DFT results

When the reaction Ti(NMe2)4 → Ti(NMe2)3* + NMe2* (Ti(NMe2)4 = tetrakis(dimethylamido)titanium) on amorphous HfO<sub>2</sub> with 6.7 OH/nm² (in-plane cell area 1.19 nm²) is calculated with r²SCAN+rVV10 (remark: one patch of a glass that a learned potential made), the QTAIM charge of the reacting Hf atom at the transition state is 2.68 e, the QTAIM charge of the reacting O atom at the transition state is -1.30 e, the QTAIM charge of the reacting Ti atom at the transition state is 2.11 e and the QTAIM charge of the reacting N atom at the transition state is -1.24 e.